Simulation summary

* Al4FeGa2 [Cmcm, no. 63]: DFT-PBE formation energy -0.12 eV/atom